Calculated properties

Crystal  System  Functional  Diffusion barrier [RT]
ATS-type SiO2 molecular sieve at 8 bar and 365 K  CF4 alone  VASP (rev-vdW-DF2)  1.62